Compound, Symmetry, System, Theory, Remark, Result, measured
Mn, Fm-3m, "(110) surface, 5.0 Å film", PBEsol, doubtful, E_vac − EF 4.46 eV, Mn (bcc): work function 4.1 eV
PdAg3, Pnnm, -, optB86b-vdW, -, DOS within ~0.2 eV of EF 0.352 states/eV per atom, -
CoBr2Cl, Cmcm, -, LDA, -, orientationally averaged effective hole mass (harmonic average) 3.266 m0, -
ZnO (zinc monoxide), -, "(100)-oriented slab, about 11 Å thick, with Mg for the outermost Zn", LDA, -, calculated min. direct gap 1.377 eV, -